DFT results

Q: What does ωB97M-V/SMD//B3LYP-D4 with no outer waters give for the aqueous conversion of [Ru(C2H5O7P2)(OH)(H2O)2] (octahedral, triplet, ligand bound by 1 alcohol O and 2 phosphoryl O, protonated at phosphoryl O ×2) to [Ru(C2H6O7P2)(OH)2(H2O)2] (octahedral, triplet, ligand bound by 2 phosphoryl O, protonated at alcohol O and phosphoryl O ×2) (balanced by liquid water; ligand, in any protonation state: 1-hydroxyethane-1,1-diphosphonate) (remark: not checked against measurements)?
A: The standard free energy change ΔG° at 25 °C is 9.9 kJ/mol.